compound  space group  case  theory  remark  result
substitutional Sb at a lattice site 2.2 Å below the stepped Ir(211) surface  -  -  rev-vdW-DF2  this method missed its lab check on pure metals  ΔE_sub (Sb from SbH₃(g) − 3/2 H₂(g), Ir to Ir(s)) -0.42 eV; E_seg (vs. equivalent site 4.6 Å deep, negative when this site is preferred) -0.40 eV
gas-phase dissociation TeMe → Te + CH3  -  -  r2SCAN-D4//ωB97X-D3(BJ)  not checked against measurements  BDE at 0 K 2.14 eV
elemental gallium (Ga)  No. 63  -  RPBE  not checked against measurements; the lattice has imaginary phonons at 295 K in one or more functionals  total Fermi surface area, summed over both spins 43.1 Å⁻²; mean Fermi velocity v_F 15.0 ×10⁵ m/s; electronic density of states at the Fermi energy, N(E_F) 0.390 states/(eV atom)
cubic boron monoarsenide  No. 216  sodium atom occupying a boron lattice site  HSE06 hybrid DFT  -  most positive stable charge 1 e; q_min (lowest stable charge state) -2 e
O vacancy with added N near the amorphous SiO₂/amorphous InGaZnO₄ interface (model 2)  -  1.2 Å into the a-InGaZnO₄ from interface 1  r2SCAN meta-GGA  one site in one model; a metastable level in HSE06; the glass itself may hold the carrier; the same calculation in HSE06 missed its lab check  +2/+1 CTL referenced to the VBM of amorphous InGaZnO₄ 0.16 eV
wurtzite AlN with Ga on 8.33% of the cation sites  -  stress-free, one quasi-random Al44Ga4N48 cell  DFT-LDA  -  κ_⊥ (static, perpendicular to c, fixed strain) 8.18; ε_∥(0) for E ∥ c at fixed strain 9.59
O-terminated TiN(111) with 1 ML O on the sites of the next N layer and H on 1/3 of the O atoms  -  reaction [C5H13O2Si]* + Ru(tmm)(CO)3 → [C5H13O2Si]Ru(tmm)(CO)2* + CO (Ru(tmm)(CO)3 = tricarbonyl(trimethylenemethane)ruthenium) at a full inhibitor layer of trimethoxy(propyl)silane (bound by Si(nPr)(OMe)3 + H* → SiC5H13O2* + CH4O; 1.8 per nm²), in-plane cell area 1.62 nm², pressure of the gas 10 Pa  transition-state theory on r2SCAN+rVV10  not checked against measurements; with estimated vibrations  log10 of the net rate per site in s⁻¹ at 150 °C, ignoring competing reactions -18.5; log10 of the net rate per site in s⁻¹ at 250 °C, ignoring competing reactions -15.1; log10 of the net rate per site in s⁻¹ at 350 °C, ignoring competing reactions -12.7
EtI adsorbed on bare Co(0001)  -  associative (non-dissociative) adsorption at 1.19 nm⁻²  r2SCAN+rVV10  at best metastable, as a reacted form is lower in r2SCAN+rVV10  shortest I(adsorbate)-Co(surface) bond length 2.61 Å; largest change in I–C bond distance upon adsorption 0.084 Å; largest-magnitude change in C-C bond length on adsorption (signed) -0.009 Å; largest change in C–H bond distance upon adsorption 0.006 Å
amorphous SiO2 with 4.1 OH per nm²  -  reaction O-H* + SiMe3(NHSiMe3) → O-SiMe3* + SiMe3(NH2) (SiMe3(NHSiMe3) = hexamethyldisilazane), 1.45 nm² cell, gas at 10 Pa  transition-state theory on ωB97M-V//r2SCAN+rVV10  r2SCAN+rVV10 missed its lab check on sticking probabilities; one patch of a glass that a learned potential made; the reference surface relaxed to a lower form; the slab has a lower form  log10 of the net rate per site in s⁻¹ at 150 °C, ignoring competing reactions 2.2; log10 of the net rate per site in s⁻¹ at 250 °C, ignoring competing reactions 1.1; log10 of the net rate per site in s⁻¹ at 350 °C, ignoring competing reactions 0.4; log10 of the net rate per site in s⁻¹ at 450 °C, ignoring competing reactions -0.1
low-density non-crystalline InGaZnO₄ (mass density 5.53 g/cm³)  -  O atom (bonded to 2 Ga and 1 Zn; 2.57 Å from the defect) at an O vacancy holding one H (charge -1; as H on metal; the missing O was bonded to 1 Ga and 2 Zn; nearest metals Ga at 1.8 Å, Zn at 2.1 Å, Zn at 2.6 Å, In at 2.9 Å and Ga at 3.1 Å)  HSE06 on r2SCAN geometries  such values missed their lab check; a learned potential made the glass; the structure isn't a minimum in HSE06; it may ionize in a larger cell; metals trap two of the electrons, and in HSE06 such forms are almost never as stable as charge +1; includes a lasting rearrangement of the glass  C_Q(¹⁷O) 4.47 MHz
MoO2 adsorbed on Si-terminated tetragonal MoSi2(112) precovered with 16.9 Si per nm²  -  1.24 nm² cell  RPBE//rev-vdW-DF2  the same calculation in rev-vdW-DF2 missed its lab check on clean surfaces; the surface itself rearranges; the layer rearranges into a lower form than its reference; the layer has a lower arrangement that the search missed  binding energy to the surface (negative if bound) -4.76 eV; adsorption energy relative to that on the clean surface (positive = destabilized) 0.25 eV
amorphous ternary oxide containing indium and zinc in a mole ratio of 2 to 1  -  O atom (bonded to 4 In; 2.69 Å from the defect) at an O vacancy (charge +2; the missing O was bonded to 3 In; nearest metals In at 2.1 Å, In at 2.6 Å, In at 3.4 Å, In at 3.5 Å and In at 3.5 Å)  LAK on r2SCAN geometries  such values missed their lab check; a learned potential made the glass  C_Q(¹⁷O) -3.63 MHz